[r²SCAN+rVV10] amorphous C58Si32H10 at 2.137 g/cm³ (remark: a learned potential made the glass): modulus of elasticity = 155 GPa, average bond length = 1.807 Å, formation energy per atom (E_form) = 0.367 eV per atom, hydrostatic pressure = -3.0 GPa